cubic NaI(110)/trigonal Se(10-10) / r2SCAN+rVV10 / work of separation 0.193 J/m² / shortest distance across 3.07 Å / interface dipole 0.0663 eV